Calculated properties

Q: What does DFT (r2SCAN) give for hexagonal Nb₂Fe₃Sn [P6₃/mmc]?
A: The wavelength at the reflectance minimum is 420 nm and the dip reflectivity R_dip is 49 %.